With HSE06+D3(BJ)//r2SCAN+rVV10, we obtain for a supported W_4 cluster on a single layer of MoTe2 (lowest form found, unreacted with the surface) (remark: the same calculation in r2SCAN+rVV10 missed its lab check; rests on an intact structure that is metastable against reacting with the surface) a cluster binding energy per atom with respect to atoms in vacuum (> 0 if bound) of 4.42 eV and an energy to split into supported clusters of 2 and 2 atoms of 5.66 eV.
With LAK on r2SCAN geometries, we obtain for an O atom (bonded to 4 In; 3.49 Å from the defect) at an O vacancy holding two H (charge 0; as two H on metals; the missing O was bonded to 2 In and 1 Zn; nearest metals In at 2.1 Å, In at 2.1 Å, Zn at 2.2 Å, In at 3.2 Å and Zn at 3.2 Å) in amorphous InGaZnO_x (In/Ga/Zn molar ratio 5/1/3) (remark: such values missed their lab check; a learned potential made the glass) a ¹⁷O C_Q of -2.35 MHz.